r2SCAN+rVV10 run on a free-standing (010) film of 10 cation layers cut from θ (C2/m) Al2O3, indexed on a 11.8 × 2.9 × 5.6 Å cell, bare (remark: not checked against measurements) finished: surface stress along the 5.61 Å cell edge (tensile positive) = -1.80 N/m, transverse surface stress (90° to the 5.61 Å cell axis, tensile > 0) = 0.42 N/m, unsigned shear surface stress along the cell's 5.61 Å side = 0.62 N/m
LDA on r2SCAN+rVV10 geometries run on freestanding (100)-oriented ZrO₂ thin film 6 cation layers thick, cut from the ferroelectric orthorhombic Pca2_1 phase, polar axis c, 1×2 cell, bare, doped with 1 Al for Zr and 1 interstitial H per 51 Å² cell, dopants in the second cation layer (remark: the same calculation in r2SCAN+rVV10 missed its lab check; the doped film is only metastable; the doped film is only metastable with the dopants in the middle) finished: Al segregation energy ΔE_seg (mid-film reference, negative when energetically preferred) = -0.502 eV per Al